Calculations on the H-transfer step from adsorbed CHCHC(O)CHC to the Ru(0001) surface, CHCHC(O)CHC* → CCHC(O)CHC* + H* with RPBE//rev-vdW-DF2 (remark: not checked against measurements) yield a ΔE of reaction with adsorbates at infinite separation of -0.27 eV.
With r2SCAN+rVV10//rev-vdW-DF2, we obtain for the reaction CC(O)O* → CO2* + C* on Mo(110) (remark: not checked against measurements) a ΔE of reaction with adsorbates at infinite separation of -0.52 eV.